| Formula | System | Theory | Remark | Segregation energy from its most stable site in bulk Ir (negative if bound) (most stable site) [eV] |
|---|---|---|---|---|
| P-doped Σ3 (112)[11̄0] symmetric tilt grain boundary of fcc Ir | 1.38 solute atoms/nm² | DFT (r2SCAN) | this method missed its lab check | -1.37 |